When Co(iPr-amd)2 adsorbed on Si-terminated CoSi2(111) (iPr-amd: N,N'-diisopropylacetamidinate) is calculated with rev-vdW-DF2 (remark: this method missed its lab check on binding energies), the harmonic-oscillator adsorption free energy at 10 Pa, 200 °C is -0.80 eV, the harmonic-oscillator adsorption free energy at 10 Pa, 300 °C is -0.42 eV and the harmonic-oscillator adsorption free energy at 10 Pa, 400 °C is -0.05 eV.
We ran r²SCAN+rVV10 on the reaction O-H* + MoO2Cl2 → O-MoO2Cl* + HCl (first ligand exchange) on hydroxylated hexagonal La2O3(0001) (10.0 OH nm⁻²) (surface cell area 1.20 nm²) (remark: the saddle covers only a later part of the step; the saddle may be that of another motion) and found that its q_Bader of the reacting Mo atom at the TS is 2.56 e and its q_Bader of the reacting Cl atom at the TS is -0.34 e.
When an O atom (bonded to Ru) of intact adsorbed RuO4 on bare Cu(111) (coverage 1.14 per nm²) is calculated with RPBE ΔSCF on r²SCAN+rVV10 geometries (remark: its lab check passed, but had no case like this; a charge-transfer final state, so the main line may lie higher), the O 1s BE (vs. EF, one-point calibration to experiment) is 529.67 eV.
When an O atom (bonded to 1 Ga and 3 Zn; 3.79 Å from the defect) at interstitial H (charge -1; as H on metal; nearest metals Ga at 1.6 Å, Zn at 1.8 Å, Zn at 2.8 Å, Ga at 2.9 Å and Ga at 2.9 Å) in amorphous oxide of Ga and Zn in the atomic ratio 1:2 is calculated with r²SCAN (remark: such values missed their lab check; a learned potential made the glass; usually not the lowest form at this charge), the electric quadrupole coupling constant C_Q of the O-17 nucleus is -2.31 MHz and the quadrupolar asymmetry is 0.81.